Simulation summary

Formula & Symmetry & Case & Theory & Remark & Thermoelectric power at 600 K and a carrier density of 1e+18 cm⁻³ [μV/K] & Thermoelectric power at 600 K and a carrier density of 1e+19 cm⁻³ [μV/K] & Thermoelectric power at 600 K and a carrier density of 1e+20 cm⁻³ [μV/K] & Thermoelectric power at 600 K and a carrier density of 1e+21 cm⁻³ [μV/K] \\
\hline
hexagonal Li$_2$CuAs & P6$_3$/mmc, hexagonal & holes & r2SCAN with spin–orbit coupling & The undoped crystal's own electrons and holes change the coefficient by 10 μV/K or more up to 10²¹ per cm³ at 300 K, up to 10²¹ at 600 K and up to 10²¹ at 900 K, and the second set's often at heavier doping and lower temperature too. Those values hang on the overlap, and on giving electrons and holes the same relaxation time. r2SCAN can close a real gap. HSE06 gives these bands no gap & 35 & 35 & 36 & 26 \\